NH₃ on CH₂CHCH₂-precovered Mo(110) (1.8 CH₂CHCH₂/nm²) (surface cell area 1.12 nm²) was studied in rev-vdW-DF2, where its smallest bond length between N of the adsorbate and Mo of the surface equals 2.31 Å and its max. N-H bond length (adsorbate) equals 1.03 Å.